Simulation summary

## H interstitial in 1:1:1 (In:Ga:Sn) amorphous In-Ga-Sn oxide
hybrid DFT (HSE06) results
remark: a learned potential made the glass; not checked against measurements; leaves out levels buried in the valence band; some of its traps are shallow in r2SCAN, and may ionise in a larger cell
spread (standard deviation) across sites of the occupied Kohn–Sham defect state for a hydroxyl next to two trapped electrons, charge state -1: 0.46 eV

## interstitial hydrogen in amorphous indium yttrium oxide (In:Y = 5:1)
hybrid DFT (HSE06) results
remark: a learned potential made the glass; not checked against measurements; leaves out levels buried in the valence band; some of its traps are shallow in r2SCAN, and may ionise in a larger cell
spread (standard deviation) across sites of the occupied Kohn–Sham defect state for a hydroxyl next to two trapped electrons, charge state -1: 0.32 eV